First-principles data

Crystal & Symmetry & System & Method & Result \\
\hline
monoclinic Pb4Mg2S3Se3 & C2/m, monoclinic & - & MACE-MPA-0 (machine-learned potential) & arithmetic mean of the Voigt and Reuss shear moduli 20.54 GPa; Young's modulus (Voigt–Reuss–Hill average) 53.95 GPa; isotropic Poisson ratio (VRH) 0.314; polycrystalline longitudinal sound velocity 3.403 km/s; transverse acoustic velocity vT in polycrystalline form 1.774 km/s; θD from the mean sound velocity 200.3 K \\
Hg2Be2SSe3 & P3m1 & on the lattice of Cd2Be2SSe3 & r2SCAN & mean nearest-neighbour distance 2.315 Å; mean bond length between the Hg site and its 4 nearest neighbours 2.575 Å \\